First-principles data

According to PET-MAD, by classical dynamics at 300 K, Lu2ThS [R-3m] (temperature: 1200) has a linear thermal expansion at 300 K in dynamics under a universal potential of 10.8 10⁻⁶/K. At the PET-MAD, by classical dynamics at 300 K level, ZrNbSi [I4/mmm] (temperature: 1600) shows a linear thermal expansion at 300 K in dynamics under a universal potential of 6.8 10⁻⁶/K. According to PET-MAD, by classical dynamics at 300 K, Ti2AlB2 [P-6m2] (temperature: 1200) has a linear thermal expansion at 300 K in dynamics under a universal potential of 11.5 10⁻⁶/K. At the PET-MAD, by classical dynamics at 300 K level, ScNbSnB2 [P3m1] (temperature: 1200) shows a linear thermal expansion at 300 K in dynamics under a universal potential of 10.0 10⁻⁶/K. According to PET-MAD, by classical dynamics at 300 K, NbW3 [Fm-3m] (temperature: 1600) has a linear thermal expansion at 300 K in dynamics under a universal potential of 6.1 10⁻⁶/K. According to PET-OMat, by classical dynamics at 300 K, TmTl7 [Fm-3m] (temperature: 800) has a linear thermal expansion at 300 K in dynamics under a universal potential of 40.3 10⁻⁶/K. At the PET-OMat, by classical dynamics at 300 K level, DyMg4CuAg4 [P4mm] (temperature: 800) shows a linear thermal expansion at 300 K in dynamics under a universal potential of 25.0 10⁻⁶/K.